Simulation summary

An atomically thin sheet of TiSeS was studied in PBEsol, where its IP equals 6.1 eV.